Crystal & System & Method & Remark & Result \\
\hline
decomposition of adsorbed RuH(PF2)(PF3)2 to adsorbed RuH(PF3)2 and adsorbed PF2 on the Ru(0001) surface & - & RPBE//rev-vdW-DF2 & this method puts whole depositions too far uphill; a bond is so stretched that an adsorbate may be little more than its pieces; a ligand is bound by another atom than usual & reaction energy relative to isolated adsorbed species, without coadsorbate interactions 0.57 eV \\
clean Mo(110) & reaction Mo(cht)(CO)3 → Mo(cht)(CO)2* + CO* (Mo(cht)(CO)3 = tricarbonyl(cycloheptatriene)molybdenum) at a full inhibitor layer of aniline (bound by aniline → C6H6N* + ½ H2; 2.6 per nm²), less one molecule per cell,, A = 1.54 nm² per cell & r2SCAN+rVV10 & not checked against measurements & reaction energy from the separated reactants to the adsorbed products -4.31 eV \\